First-principles data

## MnBiSe2Br in Pnma
r²SCAN+rVV10 results
shear elastic modulus: 22.9 GPa
Young's modulus: 57.9 GPa
Poisson's ratio: 0.26
D_calc: 6.53 g/cc
bulk modulus B: 40.3 GPa
AU: 0.23

## Co2BaS3 in Cmcm
r²SCAN results
compression modulus: 38 GPa

## Ru5Nb4Sc in P4/mmm
r²SCAN results
interband contribution to ε2 at 3 eV: 27
interband contribution to ε2 at 5 eV: 18

## cadmium hexacyanoosmate(II) in P-31m
r²SCAN results
unsigned quadrupole coupling constant (QCC) of N: 2.52 MHz
highest pure quadrupole resonance frequency of nitrogen: 1.99 MHz

## Ga2CdTeSe3 in P1
r²SCAN + SOC results
ΔSO: 0.52 eV
valence-band spin splitting: 0.00 meV
valence-band spin-splitting strength αv: 0.09 eV Å
conduction-band spin splitting: 0.00 meV
linear spin-splitting coefficient of the conduction band: 0.18 eV Å

## TiFeLaSrO6 in F-43m
r²SCAN+U results
mean atomic volume: 12.1 Å³/atom

## PdLaCa in P21/c
r²SCAN results
electric field gradient Vzz at Ca: 1.91 ×10²¹ V/m²
asymmetry parameter of the electric field gradient at Ca: 0.17
unsigned quadrupole coupling constant (QCC) of Ca: 1.88 MHz
highest pure quadrupole resonance frequency of calcium: 0.403 MHz
electric field gradient Vzz at La: -6.93 ×10²¹ V/m²
asymmetry parameter of the electric field gradient at La: 0.57

## Al7AuBa2 in P-4m2
r²SCAN results
Ba 5d partial density of states at the Fermi level per eV per Ba atom: 0.43
Au 5d partial density of states at the Fermi level per eV per Au atom: 0.12
Al 3p partial density of states at the Fermi level per eV per Al atom: 0.30